Compound	Space group	Case	Method	Remark	Result
α-quartz SiO2(0001) with 9.7 geminal silanols per nm²	-	Si atom (bonded to 2 Cl, and to O of the surface) of intact adsorbed SiCl2, coverage 0.70 per nm²	PBEsol ΔSCF on r2SCAN+rVV10 geometries	not checked against measurements	XPS chemical shift of Si 2p3/2 vs. Si bonded to 2 Cl in SiCl2(g) -1.61 eV
polar orthorhombic (Pca21) HfO2 with Be on 3.12% of the cation sites and compensating vacancies on 1.56% of the O sites	-	polar-phase (111) in-plane lattice, ε∥ = 0%, this phase in its lowest-energy epitaxial orientation, single quasirandom Hf31BeO63 supercell	HSE06 on r2SCAN+rVV10 geometries	not checked against measurements	energy difference from the polar Pca2_1 film, E − E_film(Pca2_1) 0.0 meV per formula unit
a 3-atom Mo cluster on hydroxylated monoclinic HfO2(-111), with 2.3 terminal OH and 2.3 bridging OH per nm²	-	lowest form found, unreacted with the surface	rev-vdW-DF2	the same calculation in r2SCAN+rVV10 missed its lab check; the intact adatom is only metastable	island binding energy per atom with respect to well-separated adatoms (> 0 if bound) 1.91 eV; ΔE for detaching one adatom to infinite separation on the surface 2.60 eV
wurtzite AlN	P63mc	Ge on Al's site next to Zn on Al's site, charge -1, spin 1/2, about C1 symmetry, nucleus: Al with 4 N at 1.89 to 1.90 Å, 5.22 Å from the atom with the most spin	r2SCAN on HSE06 geometries	this charge is never the stable one	e²qQ/h of ²⁷Al 1.97 MHz; atomic spin population (Voronoi partitioning) 0.004 electrons
adsorbate-free Cu(111)	-	reaction SiHMe3 → SiMe3* + H* (dissociative adsorption), 0.88 nm² supercell	r2SCAN+rVV10	-	QTAIM (Bader) charge of the reacting Cu atom at the transition state -0.01 e; QTAIM (Bader) charge of the reacting Si atom at the transition state 2.60 e; QTAIM (Bader) charge of the reacting H atom at the transition state -0.45 e
intermediate in the aqueous oxidation of the Si-H bond of Si(OH)3-H by H2O2 with HCl	-	3 further explicit waters, etchant at 1 mol/L, its parts already together, multistep oxidation; at this point: adduct	ωB97M-V/SMD//B3LYP-D4	-	Si-H WBO (bond to leaving group) 0.81; q_IAO(central Si) 1.64 e; IAO atomic charge on the departing H atom -0.23 e
OH-terminated amorphous Al2O3 (7.2 OH nm⁻²)	-	C atom (in C2H5Zn; bonded to 3 H and C) of the adsorbed product of the step O-H* + ZnEt2 → O-ZnEt* + C2H6, coverage 0.90 × 10¹⁴ cm⁻²	HSE06 ΔSCF on r2SCAN+rVV10 geometries	its lab check passed, but had no case like this; one small patch, and a learned potential made the glass; the surface is metastable, as it has a lower form; the product may have lower forms	C 1s core-level binding energy (CLBE, from the surface's pre-adsorption vacuum level, aligned to one measured peak) 290.10 eV
Cl2 adsorbate on a bare β-Si3N4(0001) slab	-	adsorbed as the whole molecule, 0.67 per square nanometre	rev-vdW-DF2//r2SCAN+rVV10	not checked against measurements; the surface is metastable, as it has a lower form; at best metastable, as a reacted form is lower in r2SCAN+rVV10	Ead (negative values indicate attraction to the surface) -1.19 eV
Si(001) with an overlayer of SiO2	-	O atom (bonded to 2 Si at 1.63 to 1.65 Å with an angle of 135°; 3.3 Å from the defect's centre; 0.2 Å into the amorphous SiO2 from the interface) at a Si dangling bond (backed by three Si, a centre of the Pb family) (charge 0; spin moment 1 μB; 1.0 Å into the Si from the interface) in a stack	HSE06 ΔSCF	atoms' shifts narrowly missed their lab check; one small model of the interface; the mean of any spin-split line	O 1s binding energy shift relative to the average inside the defect-free amorphous SiO2 -1.02 eV
Si(100)-(2×1), with one H on each dimer atom	-	reaction Si-H* + GaMe3 → Si-Me* + GaHMe2 (ligand's swap with surface hydrogen), 1.18 nm² cell	transition-state theory on RPBE//r2SCAN+rVV10	not checked against measurements	log10 of the pseudo-first-order rate constant (s⁻¹) for reaction of a free site with the gas at 1 Torr and 100 °C -24.0; log10 of the pseudo-first-order rate constant (s⁻¹) for reaction of a free site with the gas at 1 Torr and 200 °C -19.0; log10 of the pseudo-first-order rate constant (s⁻¹) for reaction of a free site with the gas at 1 Torr and 300 °C -15.6; log10 of the pseudo-first-order rate constant (s⁻¹) for reaction of a free site with the gas at 1 Torr and 400 °C -13.3
AlN in the flat-layer P6_3/mmc-type hexagonal structure (planarity imposed), cation sites 6.25% occupied by Si and 2.08% vacant for charge neutrality	-	Al44Si3N48 SQS supercell, one configuration, coherent with wurtzite (0001) at +2% biaxial strain	r²SCAN	the same calculation in HSE06 missed its lab check	calculated band-gap energy (counting any defect levels) 3.86 eV
the reaction SiHBr2* → SiBr2* + H* on Sc/Si-terminated ScSi(010) (axes c < a < b)	-	-	optB88-vdW//rev-vdW-DF2	not checked against measurements; an adsorbate has partly split	reaction energy for separately adsorbed reactants and products -0.35 eV
SiH3N(CH3)2 on Si-terminated C54 TiSi2(111) with preadsorbed CH3CH(CH3)O (4.4 nm⁻²)	-	supercell area of 1.36 nm²	r2SCAN+rVV10//rev-vdW-DF2	the same calculation in rev-vdW-DF2 missed its lab check on clean surfaces; the surface itself rearranges; the layer rearranges into a lower form than its reference; an adsorbed state may be short-lived; it may split as it lands; the search may have missed a lower arrangement of the layer; it binds differently on the clean surface	adsorption energy difference from the bare surface (positive if weaker) 0.77 eV
gallium nitride (GaN)	-	N_{i}–Ge_{Ga} complex, charge +1, spin 1/2, about C1 symmetry, nucleus: N with 4 Ga at 1.93 to 1.96 Å, 2.83 Å from the atom with the most spin	HSE06	-	¹⁴N A-tensor eigenvalue of smallest magnitude 7.35 MHz; principal component of A(¹⁴N) with the second-largest magnitude 7.38 MHz; A(¹⁴N) principal value (largest in magnitude) 13.5 MHz; part of the ¹⁴N hyperfine constant a_iso due to core-electron spin polarization -1.88 MHz
Pca2_1 Hf0.5Zr0.5O2 (111) slab in vacuum (2 cation layers)	-	polar c axis, layer-by-layer Hf/Zr ordering, coverage of 4 H2O on each face with 1 H⁺ relocated from the positive to the negative face, both per 45 Å²	LDA on r2SCAN+rVV10 geometries	not checked against measurements; some molecules are loosely bound and turn easily; sensitive to the arrangement of H	electron potential energy in vacuum outside the positive polar surface minus that outside the negative one 0.74 eV
gallium arsenide (GaAs)	-	Pt_{i}, net magnetization 1 μB (q = +1), 0 μB (q = 0)	r²SCAN	this method missed its lab check	charge-state transition level (0/+1) referenced to the VBM 0.11 eV; charge-state transition level (0/+1) under the CBM 0.85 eV
the reaction Rh(cyclo[CH2CHCHCHCHCH])(MeCp)* → Rh(MeCp)* + cyclo[CH2CHCHCHCHCH]* on Rh(100)	-	-	rev-vdW-DF2	the barrier may be too low, as DFT didn't follow the whole path	TS Rh···C distance (bond cleavage) 3.17 Å; ν‡ (magnitude of the imaginary frequency, fixed slab) 62 cm-1; net QTAIM charge on the adsorbate in the transition state -0.42 e; ΔE_ZPE‡ for the forward reaction -0.03 eV
boundary diffusion of Al in hcp Ru along the (20-21)[1-210] symmetric tilt boundary	-	-	r²SCAN	this method missed its lab check	migration barrier of the Al_Ru–V_Ru complex in the [1-210] direction 1.17 eV; migration barrier of the Al_Ru–V_Ru complex in the [10-1-4] direction 2.60 eV
rutile titanium dioxide	P42/mnm, No. 136	Os_{Ti}, net magnetization 1 μB (q = -1), 0 μB (q = -2)	HISS + one-dimensional multiphonon theory with HSE06 coupling	the spin is unsure; a lower electronic state was found; depends on the cell's size; other routes probably dominate; such values missed their lab check badly, and real capture can be far faster	electron capture cross section by direct multiphonon emission at 300 K for the defect in charge state -1 3e-18 cm²
CdI2-type hafnium disulfide	-	B_{S}, at the chemical-potential limit giving the lowest formation energy, Δμ(B) = -0.16 eV, Δμ(S) = -1.23 eV (elemental references)	r2SCAN+rVV10 with HSE06 band edges	not checked against measurements	defect formation energy at mid-gap 3.95 eV
amorphous In-Ga-O with In:Ga = 1:5	-	O atom (neighbours Ga at 1.89 Å (which has 5 O), Ga at 1.93 Å (5 O), In at 2.05 Å (5 O)), quench 3, defect-free, rearranged to lower energy, 1 eV broadening, energies calibrated to expt. ZnO peak	r2SCAN with a full core hole	such values missed their lab check; a learned potential made the glass	O K-edge XANES onset energy at σ = 0.25 Mb 532.29 eV; center of gravity of the O K-edge absorption from 528 to 548 eV 539.14 eV; energy of the 1st of 3 peaks in the oxygen K-edge X-ray absorption spectrum 534.2 eV; photon energy of O K-edge absorption peak 2 of 3 539.1 eV; energy of the 3rd of 3 peaks in the O K-edge XAS spectrum 542.3 eV
Si0.5Ge0.5(100)-(2×1), with one Cl on each dimer atom	-	etch step (*Si)SiCl3 → *SiCl + SiCl2(g) (SiCl2 leaving; once the site has reacted with 2 HCl), at the Si that starts bonded to Cl at 2.04, Cl at 2.04, Cl at 2.04 and Si at 2.38 Å, whose 2.04 Å bond breaks, whose 2.38 Å bond breaks, 1.22 nm² cell	HSE06-D3(BJ)//r2SCAN+rVV10	r2SCAN+rVV10 missed its lab check on desorption; includes the strain of a crowded layer; may include the relief of strain in an etched pit; one random arrangement of the alloy	ΔE_rxn (to separated products) 1.68 eV; desorption energy E_des of the volatile product 0.44 eV
baddeleyite (zirconia)	-	Cl_{O}–Ca_{Zr} complex, charge -2, spin 1/2, on the O site with 3 Zr at a mean 2.09 Å, about C1 symmetry, nucleus: Zr with 7 O at 2.06 to 2.29 Å, 5.56 Å from the atom with the most spin	PBEsol on HSE06 geometries	hardly checked against measurements for such a metal; much of the isotropic part may be the PAW potential's error; the isotropic part is numerically unsure by about 3 MHz; the orbital term is left out, and may be large; the isotropic part lacks core polarization	a_iso(⁹¹Zr) -6.24 MHz
amorphous InGaZnO4 with 6.9 OH per nm²	-	band of the symmetric Si-O stretch of O bonded to Ga and Si (mixed with the Ga-O stretch of O bonded to Ga and Si; one mode per cell) at the reacting site after the step O-H* + O-Si(SiCl3)Cl2* → (O)2Si(SiCl3)Cl* + HCl (earlier: Si2Cl6 binds at O-H and loses Cl as HCl; SiCl3 = trichlorosilyl), 1.2 nm² cell	rev-vdW-DF2	not checked against measurements; one small patch, and a learned potential made the glass; the product may have lower forms	absolute IR intensity A per cell (E-field perpendicular to the surface) 47 km/mol
amorphous In-Ga-Zn-O (In:Ga:Zn = 5:1:6)	-	hydroxyl's H at interstitial H (charge +1)	LAK on r2SCAN geometries	such values missed their lab check, which had only other elements; a learned potential made the glass; some sites aren't minima in HSE06; some sites include a lasting rearrangement of the glass	mean magnitude of the ²H quadrupolar coupling constant C_Q over the 8 sites whose O is bonded to 1 In and 2 Zn 0.228 MHz
the gas-phase reaction Hf(CH3O)3Cp + cyclo[NHSiH2NHSiH2] → Hf(NHSiH2NHSiH2OCH3)(CH3O)2Cp	-	second reactant: a molecular model of a silazane ring of two Si; surface modeled: silicon nitride	ωB97M-V//ωB97X-D3(BJ)	not checked against measurements; the new group bends back onto the metal, which a surface may not allow; a structure keeps a stray imaginary mode	enthalpy of reaction at 298 K -107.0 kJ mol⁻¹; Gibbs free energy of the products relative to the reactants at 100 °C and 1 bar -29.0 kJ mol⁻¹; Gibbs free energy of the products relative to the reactants at 200 °C and 1 bar -8.8 kJ mol⁻¹; Gibbs free energy of the products relative to the reactants at 300 °C and 1 bar 11.1 kJ mol⁻¹; Gibbs free energy of the products relative to the reactants at 400 °C and 1 bar 30.7 kJ mol⁻¹
germanium (100) surface in the 2×1 reconstruction with one bromine atom at each end of every dimer	-	etch step (*Ge)GeBr3 + HBr(g) → *GeH + GeBr4(g) (HBr breaking the last Ge-Ge back bond; once the site has reacted with 2 Br2), cell area 1.28 nm²	RPBE//r2SCAN+rVV10	r2SCAN+rVV10 missed its lab check on barriers; a barrierless path may exist; a higher saddle may lie on the way; includes the strain of a crowded layer; other bonds change too; the saddle covers only a later part of the step	kinetic barrier from the starting point of the reaction pathway 1.51 eV; saddle-point energy relative to the separated-reactant asymptote -0.94 eV
InAs (F-43m) with Cl on 6.25% of the As sites (1.1×10²¹ cm⁻³)	-	periodic array of neutral dopants, at the undoped r2SCAN+rVV10 lattice, site symmetry mm2, no spin-orbit coupling	LAK on r2SCAN geometries	not checked against measurements; the host is distorted throughout the cell; the conduction band edge is ill-defined	doping-induced shift of the lowest level of the split conduction band edge -1.110 eV; spectral weight of the lowest level formed by splitting of the conduction band edge Ec 20 %; energy of the second-lowest split conduction-band-edge level in the doped crystal relative to the undoped edge 0.383 eV; spectral weight (split conduction band edge, 2nd-lowest level) 58 %
the transition state of the gas-phase ligand exchange SnH(CH3)3 + SiH4 → SnH2(CH3)2 + SiH3CH3	-	singlet path	ωB97X-D3(BJ)	-	breaking Sn–C bond length 2.54 Å; Mayer bond index of the breaking Sn···C bond 0.38; breaking Si–H bond length 1.58 Å; Mayer bond index of the breaking Si···H bond 0.57; forming Sn–H bond length 1.92 Å; forming-bond Sn-H Mayer BO 0.32
amorphous Ga-Zn-O with Ga:Zn = 1:2	-	O atom (bonded to 3 Ga; 2.73 Å from the defect) at an O vacancy (charge 0; the missing O was bonded to 1 Ga and 2 Zn; nearest metals Zn at 1.3 Å, Ga at 1.6 Å, Zn at 2.2 Å, Zn at 3.4 Å and Ga at 3.4 Å)	HSE06 on r2SCAN geometries	such values missed their lab check; a learned potential made the glass	¹⁷O QCC (C_Q) 5.08 MHz
dissociation of adsorbed Co(CO)3(NO) into adsorbed Co(CO)2(NO) and CO on the Co/Si-terminated CoSi(100) surface bearing 6.8 Cl atoms per nm²	-	supercell area of 1.17 nm²	harmonic transition-state theory on rev-vdW-DF2	this method missed its lab check on clean surfaces' barriers; the surface itself rearranges; a bond is so stretched that an adsorbate may be little more than its pieces; the layer rearranges into a higher form than its reference, and a lower one may exist; may be too fast, as any rise to the separated fragments isn't counted	log10 of the rate constant of the forward reaction in s⁻¹ at 200 °C 1.7; log10 of the rate constant of the forward reaction in s⁻¹ at 300 °C 4.0; log10 of the rate constant of the forward reaction in s⁻¹ at 400 °C 5.5
a-In2O3	-	O atom (bonded to 4 In; 2.68 Å from the defect) at an O vacancy (charge +2; the missing O was bonded to 4 In; nearest metals In at 2.4 Å, In at 2.4 Å, In at 2.4 Å, In at 2.5 Å and In at 3.1 Å)	LAK on r2SCAN geometries	such values missed their lab check; a learned potential made the glass	¹⁷O QCC (C_Q) 1.80 MHz